Calculated properties

Within r2SCAN, In<sub>3</sub>S<sub>4</sub> in #227 (+2% biaxial strain in the (001) plane) (remark: doubtful) is found to have an E<sub>strained</sub> − E<sub>unstrained</sub> of 3.034 meV atom⁻¹.